{"compound": "Si₂Ge≡Ge• centre near the SiO2/relaxed Si0.5Ge0.5(001) interface", "system": "0.5 Å into the Si0.5Ge0.5 from interface 2, total charge 0, reaction: Ge• + HCl → Ge-Cl + H", "method": "HISS", "remark": "one path at one site in one model; not checked against measurements", "reaction energy from separated reactants to separated products [eV]": 1.20}
{"compound": "SiO2/Si0.75Ge0.25(001) interface with the Si0.75Ge0.25 strained to Si", "system": "Si dangling bond (backed by two Si and one Ge, a centre of the Pb family) near the interface, 0.9 Å into the Si0.75Ge0.25 from interface 1, total charge 0, reaction: Si• + H2 → Si-H + H", "method": "HISS", "remark": "one path at one site in one model; the same calculation in HSE06 missed its lab check", "reaction energy from separated reactants to separated products [eV]": 1.02}
{"compound": "dangling bond on an As atom bonded to two Ga and one As, near the interface of Al2O3 deposited on the As-terminated GaAs(001) surface", "system": "1.6 Å into the GaAs from interface 2, the lower As-terminated (001) face of GaAs against Al2O3, total charge 0, reaction: As-H + HF → As-F + H2", "method": "HSE06", "remark": "one path at one site in one model; an end point may not be fully relaxed; not checked against measurements", "reaction energy from separated reactants to separated products [eV]": -0.04}
{"compound": "Si dangling bond with two Si and one O back-bonds near the SiO2/Si(001) interface (model 3)", "system": "0.7 Å into the Si from interface 2, total charge 0, reaction: Si• + H2 → Si-H + H", "method": "LC-ωPBE", "remark": "one path at one site in one model; the same calculation in HSE06 missed its lab check", "reaction energy from separated reactants to separated products [eV]": 1.09}